a free-standing (101) film of 6 cation layers cut from polar orthorhombic (Pca21) ZrO2, polar axis c, with 3 H2O taken up on each face and 1 × (H⁺ taken off on the positive face and H⁺ added on the negative face) per 37 Å² cell / PBEsol on r2SCAN+rVV10 geometries (remark: not checked against measurements; the bare film is only metastable) / energy change from the bare film (per cell, taking up H2O, negative if favorable): -8.741 eV